r2SCAN with HSE06 band edges predicts that the interface between TiCr2 and InGaP2(001) (remark: this method failed its lab check) has a Φ_Bn of 0.80 eV and a Φ_Bp of 0.94 eV.
r2SCAN with HSE06 band edges gives the interface between TaS2 and GaN(0001) (remark: this method failed its lab check) a Φ_Bn of -0.17 eV and a Φ_Bp of 3.32 eV.
r2SCAN meta-GGA predicts that Si(001)/TaSi2(10-10) heterointerface with P atoms occupying Si sites (1.12×10¹⁴ per cm²) (remark: an idealized interface; this method failed its lab check) has an electron Schottky barrier height of 0.43 eV and a hole Schottky barrier height of 0.35 eV.
r2SCAN+rVV10 with HSE06 band edges gives TiAl(101) on ZrO2(001) (baddeleyite structure) a Φ_Bn of 0.93 eV.
r2SCAN with HSE06 band edges predicts that the interface between Hf2Ga3 and c-BN(110) (remark: this method failed its lab check) has a Φ_Bn of 3.08 eV and a Φ_Bp of 2.70 eV.
r2SCAN+rVV10 with HSE06 band edges gives Ni(001) on MgTiO3(10−14) (ilmenite structure) a Φ_Bn of 1.21 eV.
r2SCAN+rVV10 with HSE06 band edges gives P63/mmc Ti(10-11) on Amm2 BaTiO3(100) (remark: this method failed a lab check: a barrier's change between two metals on one substrate) a Φ_Bn of 0.18 eV and a Φ_Bp of 3.34 eV.
r2SCAN+rVV10 with HSE06 band edges gives monolayer SnSe2 on PtTe2 (remark: this method failed a lab check: a barrier's change between two contacts, against spectra) a Φ_Bn of 0.173 eV and a Φ_Bp of 1.262 eV.
r2SCAN+rVV10 with HSE06 band edges predicts that Ni(111) on SrF2(110) (fluorite structure) has a Φ_Bn of 3.83 eV.
r2SCAN+rVV10 with HSE06 band edges predicts that the Ni3Sn4(001)/AgCl(100) interface (remark: this method failed a lab check: a barrier's change between two metals on one substrate) has a Φ_Bn of 1.12 eV and a Φ_Bp of 1.24 eV.
r2SCAN with HSE06 band edges predicts that the interface between TiNi and CdZnTe2(001) (remark: this method failed its lab check) has a Φ_Bn of 0.43 eV and a Φ_Bp of 1.05 eV.
r2SCAN+rVV10 with HSE06 band edges gives the CoPt(100)/Y3GaO6(110) interface (remark: this method failed a lab check: a barrier's change between two metals on one substrate) a Φ_Bn of 2.50 eV and a Φ_Bp of 2.94 eV.
r2SCAN+rVV10 with HSE06 band edges gives the InTe(100)/Sr3GeO(010) interface (remark: this method failed a lab check: a barrier's change between two metals on one substrate) a Φ_Bn of 0.83 eV and a Φ_Bp of -0.17 eV.
r2SCAN with hybrid band edges gives an a-Hf0.7Ta0.3O2.15/Si3Ge stack (remark: a learned potential made the glass; this method failed its lab check) a CBO (Hf0.7Ta0.3O2.15 relative to Si3Ge) of 1.363 eV and a VBO (Si3Ge relative to Hf0.7Ta0.3O2.15) of 3.481 eV.
r2SCAN+rVV10 with HSE06 band edges gives P6/mmm TaB2(10-11) on F-43m NdPdBi(110) (remark: this method failed a lab check: a barrier's change between two metals on one substrate; 4f levels left out) a Φ_Bn of 0.21 eV and a Φ_Bp of 0.00 eV.
r2SCAN with HSE06 band edges gives the interface between GdSi and ZnS(110) (remark: this method failed a lab check: a barrier's change between two contacts on one III–V crystal; this method failed a lab check: a barrier's change between two nitrides or other such compounds on Si or Ge; 4f levels left out) a Φ_Bn of 2.14 eV and a Φ_Bp of 1.22 eV.
r2SCAN+rVV10 with HSE06 band edges gives the Ni2Ge(001)/InAs(110) interface (remark: this method failed a lab check: a barrier's change between two metals on one substrate) a Φ_Bn of -0.40 eV and a Φ_Bp of 0.69 eV.
r2SCAN+rVV10 with HSE06 band edges gives Sb(0001)/MgSiN2(010) (β-NaFeO2 structure) a Φ_Bn of 3.56 eV.
r2SCAN with HSE06 band edges gives the interface between ZrAl3 and AlN(000-1) (remark: this method failed its lab check) a Φ_Bn of 2.00 eV and a Φ_Bp of 3.60 eV.
r2SCAN with HSE06 band edges gives the interface between MoNi4 and 3C-SiC(001) (remark: this method failed its lab check) a Φ_Bn of 0.70 eV and a Φ_Bp of 1.52 eV.
r2SCAN+rVV10 with HSE06 band edges gives Pm-3m Ti3AlC(100) on C2/m Ga2O3(100) (remark: this method failed a lab check: a barrier's change between two metals on one substrate) a Φ_Bn of 0.02 eV and a Φ_Bp of 4.14 eV.
r2SCAN with hybrid band edges gives an a-Hf0.8Mg0.2O1.8/GaN stack (remark: a learned potential made the glass; this method failed a lab check: barrier for electrons) a CBO (Hf0.8Mg0.2O1.8 relative to GaN) of 1.969 eV.
r2SCAN with HSE06 band edges predicts that the interface between PtGe and Ga2AsP(110) (remark: this method failed a lab check: a barrier's change between two contacts on one III–V crystal; this method failed a lab check: a barrier's change between two nitrides or other such compounds on Si or Ge) has a Φ_Bn of 1.38 eV and a Φ_Bp of 0.43 eV.
r2SCAN+rVV10 with HSE06 band edges gives the ScPd3(110)/hexagonal Si3N4(10-10) interface (remark: this method failed a lab check: a barrier's change between two metals on one substrate) a Φ_Bn of 3.55 eV and a Φ_Bp of 2.24 eV.
r2SCAN with HSE06 band edges predicts that the interface between LaRh2 and c-BN(001) (remark: this method failed its lab check) has a Φ_Bn of 3.68 eV and a Φ_Bp of 2.10 eV.
r2SCAN with hybrid band edges predicts that an a-Ga0.9La0.1O1.5/4H-SiC stack (remark: a learned potential made the glass; this method failed a lab check: barrier for electrons) has a CBO (Ga0.9La0.1O1.5 relative to 4H-SiC) of -0.813 eV.
r2SCAN+rVV10 with HSE06 band edges gives P-31m Ta2N(10-10) on I-42d CuBS2(101) (remark: this method failed a lab check: a barrier's change between two metals on one substrate) a Φ_Bn of 1.44 eV and a Φ_Bp of 1.30 eV.
r2SCAN+rVV10 with HSE06 band edges predicts that Ta(110)/AlN(10−10) (wurtzite structure) has a Φ_Bn of 2.66 eV.
r2SCAN+rVV10 with HSE06 band edges predicts that the CuSe2(010)/La2SiO5(10-1) interface (remark: this method failed a lab check: a barrier's change between two metals on one substrate) has a Φ_Bn of 4.21 eV and a Φ_Bp of 2.04 eV.
r2SCAN+rVV10 with HSE06 band edges predicts that Cd(0001)/LiYF4(101) (scheelite structure) has a Φ_Bn of 3.71 eV.
r2SCAN with hybrid band edges gives an a-Ta0.7Dy0.3O2.2/GaN stack (remark: a learned potential made the glass; this method failed a lab check: barrier for electrons; 4f levels left out) a CBO (Ta0.7Dy0.3O2.2 relative to GaN) of 1.549 eV.
r2SCAN+rVV10 with HSE06 band edges gives the NbAu2(10-11)/AlN(10-10) interface (remark: this method failed a lab check: a barrier's change between two metals on one substrate) a Φ_Bn of 2.91 eV and a Φ_Bp of 2.74 eV.